1. LaHf2Ni (space group P4/mmm, tetragonal): DFT-PBEsol (remark: without LO-TO splitting) highest-frequency Γ mode without LO–TO splitting 156 cm-1
2. Ti2Nb2N3 (space group C2/m, monoclinic): DFT-PBEsol bulk modulus B 263 GPa
3. Pb2CdSe2Te (space group P-3m1, trigonal): DFT-r2SCAN lattice parameter a 4.331 Å, c 10.64 Å, theoretical density 7.804 g/cm^3, mean nearest-neighbor separation 3.021 Å
4. Cu2In2Sn (space group P-3m1, trigonal): PET-MAD-S 1.6 (machine-learned potential) modulus of rigidity (Hill average) 13.95 GPa, Hill-averaged Young's modulus 39.20 GPa, C11 104.0 GPa, C12 59.11 GPa, C13 55.91 GPa, C33 79.67 GPa